At the r2SCAN level, magnesium zirconium antimonide (MgZrSb) in #129 shows a B0 of 74 GPa.

According to r2SCAN, intermetallic Y₅MgAu₆ in #71 has a B0 of 84 GPa.

According to r2SCAN, HfZr3CN3 in Pm-3m has a B0 of 261 GPa.

At the r2SCAN level, palladium indium telluride (Pd₁₄InTe) in #123 shows a B0 of 170 GPa.

At the r2SCAN level, Ni₂CaGeP in #107 shows a B0 of 108 GPa.

At the r2SCAN level, intermetallic SrNi₃Ga₂ in #191 shows a B0 of 111 GPa.

At the r2SCAN level, nickel rhodium silicide (Ni₃RhSi₂) in #26 shows a B0 of 225 GPa.

According to r2SCAN, intermetallic Ba₈PdPt₂In in #10 has a B0 of 20 GPa.